First-principles data

amorphous SiO2 surface with an F coverage of 4.1 nm⁻², etch step (*O)2SiF2 + CF3(g) → (*O)SiF2(CF3) + *O• (CF3• breaking the Si-O back bond, from the Si side; once the site has reacted with 1 HF), Si site with initial d(Si–F) = 1.56, 1.57 Å and d(Si–O) = 1.60, 1.60 Å, 1.45 nm² supercell | transition-state theory on HSE06-D3(BJ)//r2SCAN+rVV10 with a CCSD(T) cluster correction (remark: this method missed its lab check on barriers; one patch of a glass that a learned potential made; one site of one small amorphous model; semilocal DFT tends to lower or remove radicals' barriers; the surface is metastable, as it has a lower form) | lg(r/s⁻¹) per free surface site at 25 °C, starting from the gas at a pressure of 1 Torr: -45.0 | lg(r/s⁻¹) per free surface site at 250 °C, starting from the gas at a pressure of 1 Torr: -24.9 | lg(r/s⁻¹) per free surface site at 600 °C, starting from the gas at a pressure of 1 Torr: -13.9 | log10(k/s⁻¹) from the adsorbed state at 25 °C: -37.1 | log10(k/s⁻¹) from the adsorbed state at 250 °C: -16.1
otherwise H-terminated Si(001)-(2×1), reaction GeH3SiH3(g) → GeH3* + SiH3* (dissociative adsorption) at the two atoms of one dimer (bare Si and bare Si), in-plane supercell area of 2.36 nm² | transition-state theory on HSE06-D3(BJ)//r2SCAN+rVV10 with a ωB97M-V cluster correction (remark: r2SCAN+rVV10 missed its lab check on barriers; a lower path may exist) | lg(r/s⁻¹) per vacant site for reaction from the gas phase at 400 °C and 1 Torr: -2.3 | lg(r/s⁻¹) per vacant site for reaction from the gas phase at 600 °C and 1 Torr: -1.3 | lg(r/s⁻¹) per vacant site for reaction from the gas phase at 800 °C and 1 Torr: -0.7 | lg(r/s⁻¹) per vacant site for reaction from the gas phase at 1000 °C and 1 Torr: -0.2 | log10(k/s⁻¹) from the adsorbed state at 400 °C: 4.4 | log10(k/s⁻¹) from the adsorbed state at 600 °C: 6.3
Ge(111) capped by a monolayer of F, one on each topmost Ge, etch step (*Ge)2GeF2 + Cl2(g) → (*Ge)GeClF2 + *GeCl (Cl2 breaking the Ge-Ge back bond; once the site has reacted with 1 F2), surface area of 1.25 nm² per cell | transition-state theory on RPBE//r2SCAN+rVV10 (remark: r2SCAN+rVV10 missed its lab check on barriers; a lower path may exist; an adsorbed atom starts beneath the surface) | lg(r/s⁻¹) per free surface site at 25 °C, starting from the gas at a pressure of 1 Torr: -14.7 | lg(r/s⁻¹) per free surface site at 250 °C, starting from the gas at a pressure of 1 Torr: -7.3 | lg(r/s⁻¹) per free surface site at 600 °C, starting from the gas at a pressure of 1 Torr: -3.3